{"compound": "Nb-Al compound NbAl", "space_group": "Cmmm, #65", "system": "(111) surface, slab: large", "method": "DFT-r2SCAN", "r²SCAN ΔE_ads(H) [eV]": -0.829}
{"compound": "Cr-Pt-Al compound Cr₃Pt₁₂Al", "space_group": "P4/mmm, #123", "system": "(114) surface", "method": "DFT-r2SCAN", "r²SCAN ΔE_ads(H) [eV]": -0.71, "ΔE_OOH* (r2SCAN) [eV]": 3.275, "r²SCAN adsorption energy difference ΔE_H − ΔE_OOH [eV]": -3.99}
{"compound": "Ta-Nb-Pt compound Ta₄Nb₃Pt", "space_group": "P4/mmm, #123", "method": "DFT-r2SCAN", "r²SCAN ΔE_ads(H) [eV]": -1.12, "ΔE_OH* (r2SCAN) [eV]": -2.232, "r²SCAN adsorption energy difference ΔE_H − ΔE_OH [eV]": 1.11}
{"compound": "hafnium tantalum nitride (HfTa₂N)", "space_group": "P4/nmm, #129", "system": "(110) surface, slab: large", "method": "DFT-r2SCAN", "r²SCAN ΔE_ads(H) [eV]": -1.21, "r²SCAN ΔE_ads(N) [eV]": -3.76, "hydrogen adsorption energy minus nitrogen adsorption energy with the r2SCAN meta-GGA functional [eV]": 2.55}
{"compound": "Ce3Ni2Sn7", "space_group": "Cmmm", "system": "(151) surface, slab: large", "method": "DFT-r2SCAN", "r²SCAN ΔE_ads(H) [eV]": -0.196}
{"compound": "Li-La-Pt compound Li₃LaPt₂", "space_group": "P6/mmm, #191", "system": "(0001) surface, slab: large", "method": "DFT-r2SCAN", "r²SCAN ΔE_ads(H) [eV]": -0.79}
{"compound": "D023 MnPd₃", "system": "(114) surface", "method": "DFT-r2SCAN", "r²SCAN ΔE_ads(H) [eV]": -0.55, "r²SCAN ΔE_ads(S) [eV]": -1.39, "hydrogen adsorption energy minus sulfur adsorption energy with the r2SCAN meta-GGA functional [eV]": 0.84}
{"compound": "barium titanium oxide (Ba₃Ti₃O₈)", "space_group": "Cmcm, #63", "system": "(001) surface, slab: large", "method": "DFT-r2SCAN", "r²SCAN ΔE_ads(H) [eV]": -0.64, "r²SCAN ΔE_ads(N) [eV]": -0.85, "hydrogen adsorption energy minus nitrogen adsorption energy with the r2SCAN meta-GGA functional [eV]": 0.21}
{"compound": "TiAuGa2", "space_group": "P4/mmm", "system": "(111) surface, slab: large", "method": "DFT-r2SCAN", "r²SCAN ΔE_ads(H) [eV]": -0.171}
{"compound": "Dy-Pd-Ga compound DyPdGa", "space_group": "Pnma, #62", "system": "(101) surface", "method": "DFT-r2SCAN", "r²SCAN ΔE_ads(H) [eV]": -0.611, "ΔE_CO* (r2SCAN) [eV]": -1.58, "r²SCAN adsorption energy difference ΔE_H − ΔE_CO [eV]": 0.97}
{"compound": "hafnium zirconium carbide (HfZr₂C₂)", "space_group": "C2/c, #15", "system": "(101̄) surface", "method": "DFT-r2SCAN", "r²SCAN ΔE_ads(H) [eV]": -0.87}
{"compound": "Ni-Ir compound NiIr₃", "space_group": "I4/mmm, #139", "system": "(112) surface", "method": "DFT-r2SCAN", "r²SCAN ΔE_ads(H) [eV]": -0.575}
{"compound": "platinum telluride (Pt₃Te₂)", "space_group": "R32, #155", "system": "(101̄1) surface", "method": "DFT-r2SCAN", "r²SCAN ΔE_ads(H) [eV]": -0.162, "ΔE_CO* (r2SCAN) [eV]": -1.28, "r²SCAN adsorption energy difference ΔE_H − ΔE_CO [eV]": 1.12}
{"compound": "Ti-Ga-Al compound Ti₂Ga₃Al", "space_group": "Cmmm, #65", "method": "DFT-r2SCAN", "r²SCAN ΔE_ads(H) [eV]": -0.09, "ΔE_OH* (r2SCAN) [eV]": -0.926, "r²SCAN adsorption energy difference ΔE_H − ΔE_OH [eV]": 0.84}
{"compound": "Sr-Cu-Al compound Sr₂Cu₅Al₅", "space_group": "Amm2, #38", "system": "(010) surface", "method": "DFT-r2SCAN", "r²SCAN ΔE_ads(H) [eV]": -0.767}
{"compound": "Fe-Co-Al compound Fe₄CoAl₂", "space_group": "R3̄m, #166", "system": "(112̄0) surface", "method": "DFT-r2SCAN", "r²SCAN ΔE_ads(H) [eV]": -0.767, "ΔE_CO* (r2SCAN) [eV]": -1.86, "r²SCAN adsorption energy difference ΔE_H − ΔE_CO [eV]": 1.10}
{"compound": "Nb3Al2C", "space_group": "P4132", "system": "(110) surface", "method": "DFT-r2SCAN", "r²SCAN ΔE_ads(H) [eV]": -1.04}
{"compound": "niobium boride (NbB₃)", "space_group": "C2/c, #15", "system": "(001) surface", "method": "DFT-r2SCAN", "r²SCAN ΔE_ads(H) [eV]": -0.657}
{"compound": "Ti2GeC MAX phase", "space_group": "P63/mmc", "system": "(10-10) surface", "method": "DFT-r2SCAN", "r²SCAN ΔE_ads(H) [eV]": 0.07}
{"compound": "MnFe14Si", "space_group": "Pm-3m", "system": "(110) surface, slab: large", "method": "DFT-r2SCAN", "r²SCAN ΔE_ads(H) [eV]": -0.78, "ΔE_CH₃* (r2SCAN) [eV]": 0.09, "r²SCAN adsorption energy difference ΔE_H − ΔE_CH₃ [eV]": -0.87}
{"compound": "potassium platinum arsenide (KPtAs)", "space_group": "P2₁3, #198", "system": "(110) surface", "method": "DFT-r2SCAN", "r²SCAN ΔE_ads(H) [eV]": -0.272, "ΔE_CO* (r2SCAN) [eV]": -1.42, "r²SCAN adsorption energy difference ΔE_H − ΔE_CO [eV]": 1.15}
{"compound": "Zr-Ir-Cu compound Zr₄IrCu", "space_group": "I422, #97", "system": "(211) surface", "method": "DFT-r2SCAN", "r²SCAN ΔE_ads(H) [eV]": -1.162}
{"compound": "Sr-Ag-In compound SrAg₄In₈", "space_group": "I4/mmm, #139", "system": "(100) surface", "method": "DFT-r2SCAN", "r²SCAN ΔE_ads(H) [eV]": -0.088, "ΔE_CO* (r2SCAN) [eV]": -0.46, "r²SCAN adsorption energy difference ΔE_H − ΔE_CO [eV]": 0.37}
{"compound": "Ti-Co-Ni compound Ti₂CoNi", "space_group": "P4/mmm, #123", "system": "(110) surface", "method": "DFT-r2SCAN", "r²SCAN ΔE_ads(H) [eV]": -0.92, "r²SCAN ΔE_ads(O) [eV]": -2.76, "hydrogen adsorption energy minus oxygen adsorption energy with the r2SCAN meta-GGA functional [eV]": 1.83}
{"compound": "titanium niobium arsenide (Ti₃NbAs₂)", "space_group": "I4mm, #107", "system": "(001) surface, slab: large", "method": "DFT-r2SCAN", "r²SCAN ΔE_ads(H) [eV]": -0.01, "ΔE_OH* (r2SCAN) [eV]": -1.491, "r²SCAN adsorption energy difference ΔE_H − ΔE_OH [eV]": 1.48}
{"compound": "calcium boride (CaB₄)", "space_group": "P4/mbm, #127", "method": "DFT-r2SCAN", "remark": "−0.85 eV and −1.05 eV on other faces", "r²SCAN ΔE_ads(H) [eV]": -1.81}
{"compound": "palladium sulfide (Pd₅S₂)", "space_group": "C2/c, #15", "system": "(100) surface", "method": "DFT-r2SCAN", "r²SCAN ΔE_ads(H) [eV]": -0.29, "ΔE_CO* (r2SCAN) [eV]": -0.967, "r²SCAN adsorption energy difference ΔE_H − ΔE_CO [eV]": 0.68}
{"compound": "La-Ni-In compound LaNiIn₄", "space_group": "Cmcm, #63", "system": "(112) surface", "method": "DFT-r2SCAN", "r²SCAN ΔE_ads(H) [eV]": -0.59, "r²SCAN ΔE_ads(S) [eV]": -1.91, "hydrogen adsorption energy minus sulfur adsorption energy with the r2SCAN meta-GGA functional [eV]": 1.32}
{"compound": "FeB-type HfSi", "system": "(001) surface, slab: large", "method": "DFT-r2SCAN", "r²SCAN ΔE_ads(H) [eV]": -0.18}
{"compound": "tungsten iridium boride (W₂Ir₃B₅)", "space_group": "P6̄m2, #187", "system": "(0001) surface, slab: large", "method": "DFT-r2SCAN", "r²SCAN ΔE_ads(H) [eV]": -0.988}
{"compound": "Ni", "system": "(111) surface", "method": "DFT-r2SCAN", "r²SCAN ΔE_ads(H) [eV]": -0.51, "r²SCAN ΔE_ads(O) [eV]": 0.04, "hydrogen adsorption energy minus oxygen adsorption energy with the r2SCAN meta-GGA functional [eV]": -0.54}
{"compound": "TaGe", "space_group": "Pnma", "system": "(110) surface, slab: large", "method": "DFT-r2SCAN", "r²SCAN ΔE_ads(H) [eV]": -0.265}